DFT results

diamond(001)-2x1, H-covered except at the site, reaction F* + H* → HF(g) (recombinative desorption) at the two atoms of one dimer (C-F and C-H), 1.01 nm² supercell by transition-state theory on rev-vdW-DF2//r2SCAN+rVV10 (remark: r2SCAN+rVV10 missed its lab check on barriers) -> log10 of the rate constant of crossing the barrier in s⁻¹ (700 °C) -0.8, log10 of the rate constant of crossing the barrier in s⁻¹ (900 °C) 2.0, log10 of the rate constant of crossing the barrier in s⁻¹ (1100 °C) 3.9
bare Ir(111), band of the bend of IrH bonded to 9 Ir and Si (the lower in wavenumber of 2 such; one mode per cell) at the reacting site after the step SiH3* → SiH2* + H* (earlier: SiH4 dissociates at its bond to H), 1.0 nm² cell by rev-vdW-DF2 (remark: such values missed their lab check in r2SCAN+rVV10; one H had left the Si atom beforehand, which the equation doesn't show; the product may have lower forms) -> harmonic wavenumber 321 cm-1
SnF4 (001), reaction Sn* + 4 F* + 4 HBr(g) → Sn vacancy + SnBr4(g) + 4 HF(g) at a top Sn atom (originally bonded to 6 F), 1.65 nm² supercell by RPBE//r2SCAN+rVV10 (remark: r2SCAN+rVV10 missed its lab check on which materials etch) -> overall reaction energy per atom removed -0.59 eV
Re (space group P63/mmc), in shear on (0001) along [1-100], other stresses relaxed by r2SCAN meta-GGA (remark: in r2SCAN the structure is unstable, or nearly so, even before it's strained) -> true shear stress (at 1.4% shear strain) 2.31 GPa, true shear stress (at 3.5% shear strain) 5.72 GPa, true shear stress (at 5.2% shear strain) 7.98 GPa, true shear stress (at 6.1% shear strain) 8.95 GPa, true shear stress (at 7% shear strain) 9.77 GPa, true shear stress (at 7.9% shear strain) 10.3 GPa
gaseous IrCp(CO)(NCMe)⁻, doublet, anion of: (acetonitrile)(carbonyl)(cyclopentadienyl)iridium by ωB97X-D3(BJ) -> shortest Ir-C distance (center to ligand) 1.799 Å, longest Ir-C distance (center to ligand) 2.340 Å, Ir-N distance 2.888 Å, C-Ir-Cp angle 143 degrees, C-Ir-N angle 113 degrees, Cp-Ir-N angle 104 degrees
bare Ti(0001) surface, ordered monolayer of the amine C18H39N (R-NH2 → RNH2*, R = octadecyl), coverage 4.49 molecules nm⁻², 1 per surface cell by r2SCAN+rVV10 on rev-vdW-DF2 geometries (remark: not checked against measurements; r2SCAN+rVV10's magnetism here may be an artefact; without spin, though the layer may be magnetic) -> reaction energy per molecule (from the uncoated surface and the gas, negative if favourable) -2.71 eV
Si(100)(2×1)-H, one H per dimer atom, with F substituted for H at 3.4 nm⁻², one impact of a neutral 25 eV Ar atom, perpendicular incidence, path 1.44 Å from F lying 1.5 Å above the top and 1.75 Å from Si lying at the top itself, slab temperature 0 K, depths referenced to the highest host atom, positive downward by r2SCAN molecular dynamics (remark: one trajectory, not a mean) -> depth of the projectile (at 39 fs) -0.62 Å, depth of the projectile (at 46.4 fs) -0.10 Å, depth of the projectile (at 79.4 fs) 0.81 Å, depth of the projectile (at 143.9 fs) 0.17 Å, depth of the projectile (at 190.4 fs) -1.52 Å, depth of the projectile (at 244.4 fs) -3.89 Å
OH-terminated amorphous SiO2 (4.1 OH/nm²), reaction O-H* + O-POCl2* → (O)2POCl* + HCl (later ligand exchange; following O-H* + POCl3 → O-POCl2* + HCl; the grafted P is bonded to one O of the surface), 1.45 nm² supercell by r2SCAN+rVV10 (remark: one patch of a glass that a learned potential made) -> Bader charge of the reacting P atom at the transition state 3.29 e, Bader charge of the reacting Cl atom at the transition state -0.54 e